Simulation summary

crystal	space group	system	functional	remark	result
Cd2ZnS3	P6_3mc, hexagonal	-	PBEsol0	-	theoretical smallest direct gap 2.885 eV
Ti5MoN6	P-3m1	-	vdW-DF3-opt1	-	volume 9.5 Å³/atom
La2TiNbGe2	P-4m2, tetragonal	-	PET-OMat-S (machine-learned potential)	-	volume 24.2 Å³/atom
Li2AlGaSe4	I-4	-	HSE06	-	formation energy -1.14 eV/atom
Pd2Fe7	P-31m, trigonal	constrained to the Co2Fe7 lattice	PBEsol	-	density of states within about 0.2 eV of the Fermi level 1.291 states/eV per atom; spin polarisation near the Fermi level -0.50 %; largest spin moment on one atom 1.516 μB
NaYSe2	P-3m1, trigonal	-	DD-PBE0	-	theoretical smallest direct gap 3.665 eV
CeSnO4	P4/mmm, tetragonal	-4.5% biaxial strain in (001), no Poisson relaxation	HSE06	-	lowest optical phonon at the zone centre (negative if imaginary) -282.1 cm⁻¹
Ta5W	Cmmm, orthorhombic	-	PBEsol	-	volume 17.3 Å³/atom
Mg6PtAg	I4/mmm	-	HISS+SOC	-	density of states within about 0.2 eV of the Fermi level 0.235 states/eV per atom
BaIrF6	R-3m, rhombohedral	-	r2SCAN	-	density of states within about 0.2 eV of the Fermi level 0.695 states/eV per atom; spin polarisation near the Fermi level -99.97 %
YNiAuZn	R3m, rhombohedral	+2.25% biaxial strain in (0001), no Poisson relaxation	PBEsol	without LO-TO splitting	highest zone-center phonon frequency 194 cm-1
TiTaRuAl	Pmmm	-	HISS	without LO-TO splitting	highest zone-center phonon frequency 392 cm-1
LiZrPtGa	F-43m	+4.5% biaxial strain in the (001) plane	LAK	-	volume 16.8 Å³/atom
TaNbCu3Al3	P4mm	+3% biaxial strain in the (001) plane, other dimensions held	HSE06	-	density of states within about 0.2 eV of the Fermi level 0.370 states/eV per atom; energy relative to the unstrained cell 25.56 meV/atom; mean in-plane stress, positive in tension 8.476 GPa
CdCN2	R-3m, rhombohedral	-	r2SCAN	-	highest zone-centre vibration of the computed cell 2074 cm⁻¹
La6Al2O	Fm-3m, cubic	-	r2SCAN	-	volume 28.8 Å³/atom